Simulation summary

| Formula | Symmetry | System | Method | Remark | Result |
|---|---|---|---|---|---|
| Y3CuAl5(10-10) | P-62m | d_slab = 6.0 Å | LDA | - | electronic density of states near the Fermi level (within about 0.2 eV) 0.836 states/eV per atom |
| ScRh4 | C2/m | - | mBEEF | - | electronic density of states near the Fermi level (within about 0.4 eV) 0.916 states/eV per atom |
| MgLaNO(1 0 0) | Pca2_1 | d_slab = 14.2 Å | GGA-PBEsol | - | VBM depth below vacuum 3.4 eV |
| ordered Ta0.5Nb0.5As0.5P0.5(0 1 0) | Cm | d_slab = 8.4 Å | r²SCAN | - | work function Φ 4.6 eV |
| LaSc2Ga2(1 0 0) | I4/mmm | d_slab = 6.6 Å | HSE | - | electronic density of states near the Fermi level (within about 0.2 eV) 0.946 states/eV per atom |
| Fr3FeF6 | Fm-3m | - | N12 | - | maximum spin magnetic moment on a single atom 4.065 Bohr magnetons |
| Pd2TeSe6(0001) | P-31m | d_slab = 19.4 Å | HISS | - | work function Φ 5.3 eV |
| Ir2MnTe6 | - | (010) surface slab, thickness ≈ 8 Å, indices referred to the ordered cell | r²SCAN | - | electronic density of states near the Fermi level (within about 0.2 eV) 0.464 states/eV per atom; spin polarisation near the Fermi level 14.63 %; maximum spin magnetic moment on a single atom 3.710 Bohr magnetons |
| Li2PdBr6 | P-31m | neutral Br vacancy, 27-atom cell, from the pure elements | HSE06+D3(BJ) | doubtful: it includes the strain energy of another functional's geometry | ΔEf 1.2 eV |
| BiTe2Br4 | P-1 | I at the Te position (site 2 of 2), on 1 of 8 sublattice sites | r²SCAN+D3(BJ) | - | net spin magnetization integrated over the cell 1 Bohr magnetons; maximum spin magnetic moment on a single atom 0.271 Bohr magnetons |
| Zr2WTi2C5 | R3m | neutral W vacancy, 40-atom host supercell, chemical potentials taken from the elemental phases | r²SCAN+SOC | doubtful: it includes the strain energy of another functional's geometry | ΔEf 4.3 eV |
| Nb4O5 | P42/nmc | (001) surface, 7.2 Å film | BLYP | doubtful: it includes the strain energy of another functional's geometry | surface energy per unit area 1.6 J m⁻² |